DFT results

Crystal; Case; Functional; Remark; Vertical level above valence band of monolayer WS2 (charge 0 to -1) [eV]; Energy gained by relaxing the defect in charge state -1 from the geometry of charge state 0 [eV]; Vertical level above valence band of monolayer WS2 (charge -1 to 0) [eV]; Energy gained by relaxing the defect in charge state 0 from the geometry of charge state -1 [eV]; Total mass-weighted displacement, 0/-1 [amu^½ Å]
H_i near the a-HfO2/1L-WS2 interface; 0.4 Å into the monolayer WS2 from interface 2, bonded to 1 O at charge +1, bonded to 1 Hf at charge -1; HSE06+D3(BJ); "one site in one model; a metastable level; this method missed its lab check; includes rebonding"; 1.72; 0.80; 0.03; 0.89; 28.6